DFT results

RbKCu2Se2 (space group P-3m1) / LDA / ΔE$_{f}$ -0.67 eV/atom
lanthanum orthoantimonate (space group I4$_{1}$/a) / MACE-MPA-0 (machine-learned potential) / ΔE$_{f}$ -2.50 eV/atom
Cr3Si-type Nb$_{3}$Pt / PBEsol / ΔE$_{f}$ -0.43 eV/atom
rhombohedral zinc scandium aluminum sulfide (Zn3ScAlS6) (space group R3m, no. 160) / rVV10 / ΔE$_{f}$ -1.11 eV/atom
As2Te2Se (space group P21/m) / PET-OMat-S (machine-learned potential) / ΔE$_{f}$ 0.00 eV/atom
Y4CuAg3Sn2 (space group Cm) / r²SCAN / ΔE$_{f}$ -0.50 eV/atom
ordered Hg$_{0.5}$Zn$_{0.5}$Se (space group P3m1) / HSE06 / ΔE$_{f}$ -0.56 eV/atom
Rb$_{2}$ZrClI$_{3}$Br$_{2}$ (space group Cm) / LDA / ΔE$_{f}$ -1.78 eV/atom
Bi4As2Se3 (space group P-3m1) / r²SCAN (remark: doubtful: it includes the strain energy of another functional's geometry) / ΔE$_{f}$ -0.21 eV/atom
Ga$_{3}$P$_{2}$As (space group Pmn2$_{1}$) / PET-OMAD-S (machine-learned potential) / ΔE$_{f}$ -0.37 eV/atom
Sn$_{2}$SiGe$_{3}$ (space group Imm2) / SevenNet-l3i5 (machine-learned potential) / ΔE$_{f}$ 0.07 eV/atom
Ag$_{2}$PbS$_{3}$ (space group Cmc2$_{1}$) / MACE-MPA-0 (machine-learned potential) / ΔE$_{f}$ -0.09 eV/atom
ScAl$_{2}$B$_{6}$ (space group P6/mmm) / PET-OMat-S (machine-learned potential) / ΔE$_{f}$ -0.32 eV/atom
Cu$_{2}$HgSnS$_{2}$Se$_{2}$ (space group Fmm2) / LDA (remark: doubtful: it includes the strain energy of another functional's geometry) / ΔE$_{f}$ -0.31 eV/atom
Pd$_{2}$RhIn$_{3}$ (space group P-3m1) / LDA / ΔE$_{f}$ -0.48 eV/atom
CoMn$_{7}$ (space group Fm-3m) / PET-OMat-S (machine-learned potential) / ΔE$_{f}$ -0.03 eV/atom
Cs$_{4}$AuBr$_{3}$ (space group Cmmm) / vdW-DF-cx / ΔE$_{f}$ -1.73 eV/atom
AuCuGa$_{2}$Te$_{4}$ (space group I-42m) / PBEsol / ΔE$_{f}$ -0.19 eV/atom
Fe$_{3}$NiB$_{2}$ (space group Fmm2) / optB86b-vdW (remark: doubtful: it includes the strain energy of another functional's geometry) / ΔE$_{f}$ -0.29 eV/atom
WRh$_{2}$ (space group Cmcm) / HSE06 / ΔE$_{f}$ -0.32 eV/atom
Y$_{2}$ZrIr$_{3}$ (space group P-3m1) / LDA / ΔE$_{f}$ -0.80 eV/atom
MgZn2SeTe2 (space group P3m1) / PBEsol / ΔE$_{f}$ -0.58 eV/atom
ordered AlAs$_{0.5}$Sb$_{0.5}$ (space group Pmn2$_{1}$) / WC (remark: doubtful: it includes the strain energy of another functional's geometry) / ΔE$_{f}$ -0.28 eV/atom
AuSn$_{2}$In (space group P4/mmm) / PET-MAD-S 1.6 (machine-learned potential) / ΔE$_{f}$ 0.12 eV/atom